LAK predicts that AlInN2 (P4/mmm) (remark: doubtful: it includes the strain energy of another functional's geometry) has a ΔE_mix vs. Fm-3m AlN and Fm-3m InN of 346.8 meV/atom.
r²SCAN gives AlIn3N4 (Pm-3m) (remark: doubtful: the cell and its end members may not have kept one structure) a ΔE_mix vs. Fm-3m AlN and Fm-3m InN of 209.2 meV/atom.